First-principles data

| formula | case | method | remark | intrinsic coercive field from max. dE/dP along the path, forward switching [MV/cm] | backward intrinsic coercive field (maximum-slope estimate from the switching path) [MV/cm] |
|---|---|---|---|---|---|
| polar orthorhombic (Pca21) ZrO2 with Al on 12.5% of the cation sites and F on 6.25% of the anion sites | stress-free, one quasi-random Zr28Al4O60F4 cell, uniform polarization reversal through the tetragonal structure | DFT (LDA) | the same calculation in r2SCAN+rVV10 missed its lab check; the polar phase is strongly distorted; a more distorted form of the stress-free polar phase is lower; real films switch at far lower fields | 11.8 | 9.0 |